HSE gives triclinic Ga3Bi3Te4Se2 in P-1, #2 (remark: doubtful: it includes the strain energy of another functional's geometry) an excess enthalpy over a mechanical mixture of R-3m GaBiTe2 and R-3m GaBiSe2 of 8.082 meV atom⁻¹.

optB86b-vdW predicts that monoclinic GaBiTeSe in Cm, #8 (remark: doubtful: it includes the strain energy of another functional's geometry) has an excess enthalpy over a mechanical mixture of R-3m GaBiTe2 and R-3m GaBiSe2 of 14.39 meV atom⁻¹.